Computed values

[ωB97M-V/SMD//B3LYP-D4] the first transition state in the aqueous cleavage of the Ge-Cl bond of Ge(OH)3-Cl by H2O2 (keeping its O-O bond), 3 further explicit waters, etchant at 1 mol/L, associative path; at this point: Ge-O forms and H transfer: Ge-Cl Wiberg bond order (bond to the leaving group) = 0.69, intrinsic atomic orbital charge on the central Ge = 1.59 e, intrinsic atomic orbital charge on the leaving Cl = -0.46 e, Ge-O Wiberg bond order (forming bond) = 0.40